| formula | space group | case | method | E_onset (α = 10 μm⁻¹) [eV] | reflectivity R(λ = 589 nm) [%] | n(589 nm) | extinction coefficient at 589 nm | n(193 nm) | extinction coefficient at 193 nm |
|---|---|---|---|---|---|---|---|---|---|
| AuS2Cl | C2221 | +1% uniaxial strain along [100] | rev-vdW-DF2 | 1.296 | 48.98 | 2.633 | 2.728 | 1.942 | 1.409 |
| SnZrBaO5 | C2/c | - | r2SCAN meta-GGA | 4.291 | 11.48 | 2.025 | 0.000 | 2.142 | 1.195 |
| Zn3S2Se | P63mc | at 2 GPa | HSE06 hybrid DFT | 4.478 | 17.36 | 2.428 | 0.000 | 3.115 | 1.537 |
| SrGe3Te4 | Pm | on the lattice of BaGe3Te4 | r2SCAN meta-GGA | 1.384 | 42.53 | 4.008 | 1.677 | 1.075 | 1.871 |